Simulation summary

Crystal; Symmetry; System; lab value; Functional; Result
PdHg2Pb2; P4/mnc, #128; NM calculation; -; r2SCAN meta-GGA; "ρ_calc 11.98 g/cm³; energy of cohesion 2.23 eV per atom; N(EF) 0.31 per eV per atom"
PdCl3; R-3c, #167; -; -; r2SCAN+rVV10; "ρ_calc 4.23 g/cm³; energy of cohesion 2.70 eV per atom; N(EF) 0.144 per eV per atom"
LaCu5Al3; Cmcm, #63; -; -; r2SCAN meta-GGA; "ρ_calc 6.06 g/cm³; energy of cohesion 4.05 eV per atom; N(EF) 0.38 per eV per atom"
TlAl2AsO6; C2/m, #12; -; -; r2SCAN+rVV10; "ρ_calc 5.21 g/cm³; ΔE vs. competing phases 75 meV/atom; energy of cohesion 5.26 eV per atom"
CdInV2O6; Pmn2_1, #31; -; -; r2SCAN meta-GGA; "ρ_calc 6.62 g/cm³; ΔE vs. competing phases 51 meV/atom; energy of cohesion 5.13 eV per atom; N(EF) 0.18 per eV per atom"
GdTa2B6; P6/mmm; -; -; DFT (PBE); "ρ_calc 10.71 g/cm³; ΔE vs. competing phases -2 meV/atom; energy of cohesion 7.09 eV per atom; N(EF) 0.25 per eV per atom"
Th3InN; Pm-3m, #221; -; -; r2SCAN meta-GGA; "ρ_calc 10.88 g/cm³; ΔE vs. competing phases 26 meV/atom; energy of cohesion 5.83 eV per atom; N(EF) 0.87 per eV per atom"
Mn2FeCl6; P4_2/mnm, #136; -; -; r2SCAN+U+rVV10; "ρ_calc 3.19 g/cm³; ΔE vs. competing phases 14 meV/atom"
Li2YBiI6; P21/m; -; -; r2SCAN+D4; "ρ_calc 4.74 g/cm³; ΔE vs. competing phases 46 meV/atom"
CsRh2P2; I4/mmm, #139; -; -; r2SCAN meta-GGA; "ρ_calc 5.96 g/cm³; energy of cohesion 4.54 eV per atom; N(EF) 0.27 per eV per atom"
TaBi; P-3m1, #164; -; -; DFT (PBE); "ρ_calc 11.09 g/cm³; ΔE vs. competing phases 164 meV/atom; energy of cohesion 5.17 eV per atom; N(EF) 0.61 per eV per atom"
TiCo3B2; P6/mmm, #191; -; -; r2SCAN meta-GGA; "ρ_calc 7.10 g/cm³; ΔE vs. competing phases 189 meV/atom; energy of cohesion 5.58 eV per atom; N(EF) 0.44 per eV per atom"
LuNi3Sn2; P-62m, #189; -; -; r2SCAN meta-GGA; "ρ_calc 9.67 g/cm³; ΔE vs. competing phases 34 meV/atom; energy of cohesion 4.53 eV per atom; N(EF) 0.57 per eV per atom"
CuF2; Pmmn, #59; -; CuF2 (P21/c): density 4.85 g/cm³, cohesive energy 3.55 eV per atom (heats of formation); r2SCAN+rVV10; "ρ_calc 4.93 g/cm³; ΔE vs. competing phases 77 meV/atom; energy of cohesion 3.75 eV per atom"
BaSiH2; Pnma, #62; -; -; r2SCAN meta-GGA; "ρ_calc 3.80 g/cm³; energy of cohesion 3.29 eV per atom; N(EF) 0.045 per eV per atom"
Cs4PbMnTe4; I222, #23; -; -; DFT (PBE); "ρ_calc 4.43 g/cm³; ΔE vs. competing phases 1 meV/atom; energy of cohesion 2.74 eV per atom"